1. (101)-oriented alpha-cristobalite SiO2 with 4.9 Q3 Si-OH surface sites per nm², band of the Si-O stretch of O bonded to Hf and Si (mixed with the Hf-O stretch of O bonded to Hf and Si; one mode per cell) at the reacting site before the step Hf-O-H* + Hf(NMe2)4 → Hf-O-Hf(NMe2)3* + HNMe2 (earlier: HfCl4 binds at O-H and loses Cl as HCl, then H2O replaces the grafted group's Cl with OH, releasing HCl (three times)), 1.6 nm² per periodic cell: r2SCAN+rVV10 bond length averaged over the stretching bonds 1.608 Å, k_∥ (Cartesian, interatomic, along the bond) 26.6 eV/Å², relative weight of the specified vibration in the band 51 %